r2SCAN run on amorphous InGaZnO₄, O atom (bonded to 2 In and 1 Ga; 2.85 Å from the defect) at an O vacancy holding one H (charge +1; as H on metal; the missing O was bonded to 1 In and 3 Ga; nearest metals Ga at 2.0 Å, Ga at 2.3 Å, Ga at 2.4 Å, In at 2.5 Å and Ga at 3.7 Å) (remark: such values missed their lab check; a learned potential made the glass) finished: C_Q (e²qQ/h) of ¹⁷O = 5.53 MHz, EFG tensor asymmetry = 0.38
r2SCAN with semicore states run on amorphous Ga₂O₃, O atom (bonded to 3 Ga at 1.87 to 1.95 Å) (the highest in coupling of 3 such), undefected host, quenched structure no. 1 (remark: such values missed their lab check; a learned potential made the glass) finished: C_Q (e²qQ/h) of ¹⁷O = 6.60 MHz
HSE06 on r2SCAN geometries run on amorphous ternary oxide containing indium and zinc in a mole ratio of 1 to 1, O atom (bonded to 1 In and 3 Zn; 2.82 Å from the defect) at interstitial H (charge -1; as H on metal; nearest metals Zn at 1.7 Å, Zn at 1.8 Å, In at 2.2 Å, Zn at 3.3 Å and Zn at 3.3 Å) (remark: such values missed their lab check; a learned potential made the glass; usually not the lowest form at this charge; includes a lasting rearrangement of the glass) finished: C_Q (e²qQ/h) of ¹⁷O = 1.94 MHz
LAK on r2SCAN geometries run on In-Ga-Zn oxide (amorphous, 3:1:2 metal atomic ratio), O atom (bonded to 3 In; 2.15 Å from the defect) at an O vacancy (charge +2; the missing O was bonded to 1 In and 2 Zn; nearest metals Zn at 2.2 Å, In at 2.6 Å, Zn at 2.9 Å, Zn at 3.2 Å and In at 3.2 Å) (remark: such values missed their lab check; a learned potential made the glass) finished: C_Q (e²qQ/h) of ¹⁷O = 4.17 MHz
r2SCAN run on amorphous ternary oxide containing indium and zinc in a mole ratio of 1 to 3, O atom (bonded to 2 In and 2 Zn; 3.62 Å from the defect) at interstitial H (charge -1; as a hydroxyl; nearest metals Zn at 2.4 Å, In at 2.5 Å, Zn at 2.6 Å, In at 2.6 Å and Zn at 2.8 Å) (remark: such values missed their lab check; a learned potential made the glass; metals trap two of the electrons, and in HSE06 such forms are almost never as stable as charge +1; includes a lasting rearrangement of the glass) finished: C_Q (e²qQ/h) of ¹⁷O = 1.25 MHz, EFG tensor asymmetry = 0.56
LAK on r2SCAN geometries run on In-Ga-Zn oxide (amorphous, 2:1:1 metal atomic ratio), O atom (bonded to 2 In and 1 Ga; 2.61 Å from the defect) at interstitial H (charge -1; as H on metal; nearest metals In at 1.8 Å, In at 1.9 Å, Ga at 2.8 Å, In at 3.4 Å and Ga at 3.5 Å) (remark: such values missed their lab check; a learned potential made the glass; usually not the lowest form at this charge; the sign means little, as η is near 1) finished: C_Q (e²qQ/h) of ¹⁷O = 4.43 MHz
r2SCAN run on In-Ga-Zn oxide (amorphous, 3:1:1 metal atomic ratio), O atom (bonded to 4 In; 3.47 Å from the defect) at an O vacancy (charge +2; the missing O was bonded to 2 In and 2 Zn; nearest metals In at 2.0 Å, Zn at 2.3 Å, Zn at 2.3 Å, In at 3.0 Å and Zn at 3.4 Å) (remark: such values missed their lab check; a learned potential made the glass; includes a lasting rearrangement of the glass) finished: C_Q (e²qQ/h) of ¹⁷O = -2.79 MHz, EFG tensor asymmetry = 0.59